First-principles data

PbSiGe₆ in Amm2, orthorhombic was studied in rSCAN (remark: doubtful: it includes the strain energy of another functional's geometry), where its mixing enthalpy with respect to Cmcm SiGe₃ and Cmcm PbGe₃ equals 56.57 meV per atom.